First-principles data

When sodium zinc chromium oxide (Na4ZnCr3O8) (R-3m) is calculated with r2SCAN+U, the theoretical band gap is 0.00 eV. When GaIF (P-1) is calculated with HSE06, the theoretical band gap is 3.13 eV. We ran r2SCAN on Mn4Co8Ga3Ge (R-3m) and found that its theoretical band gap is 0.00 eV. When magnesium indium fluoride (MgIn2F4) (C2/c) is calculated with HSE06, the theoretical band gap is 1.81 eV. We ran HSE06 on TlH3F4 (R-3c) and found that its theoretical band gap is 6.26 eV. When LaYO2Se (P21/m) is calculated with HSE06, the theoretical band gap is 3.40 eV. We ran r2SCAN+U on lanthanum bismuth nickel oxide (LaBi3Ni4O12) (P1) and found that its theoretical band gap is 0.94 eV. We ran HSE06 on C7H4Ag2O6S (P-1) and found that its theoretical band gap is 4.11 eV. When C13H12MnN8 (P-1) is calculated with HSE06, the theoretical band gap is 1.94 eV. When low clinoenstatite MgSiO3 is calculated with GW (G0W0 from r2SCAN), the theoretical band gap is 8.43 eV. Measurements on MgSiO3 (enstatite, Pbca) find a band gap of 8.8 eV (300 K, normal-incidence specular reflectance). We ran r2SCAN on CaYRh4 (F-43m) and found that its theoretical band gap is 0.00 eV. When cobalt telluride (Co2Te) (Cmcm) is calculated with HSE06, the theoretical band gap is 0.00 eV.